First-principles data

HfO2(-111) in its monoclinic phase, terminated by 2.3 terminal and 2.3 bridging OH per square nanometre, with OH then replaced by F at a density of 3.1 per square nanometre, recoil ejection of HfF from the surface, HfF kicked as a unit along the outward surface normal, shared ligands included, bound by 6 Hf-O and 1 F-Hf bonds, Hf 2.01 Å below the topmost atom, 1.31 nm² supercell, T = 0 K by PBEsol on r²SCAN geometries (remark: not checked against measurements) => energy cost of removing a neutral HfF group with both fragment and surface held rigid 23.38 eV
F-modified H-Si(110) (originally one H on each top Si, 0.8 F/nm² in place of H), recoil ejection of SiF from the surface, whole SiF group kicked along the outward surface normal, 3 Si–Si bonds to the surface, group's Si atom 1.31 Å below the topmost atom, 1.25 nm² cell, 0 K by PBEsol on r²SCAN geometries (remark: the same calculation in r2SCAN missed its lab check on differences between elements' cohesive energies) => energy cost of removing a neutral SiF group with both fragment and surface held rigid 6.57 eV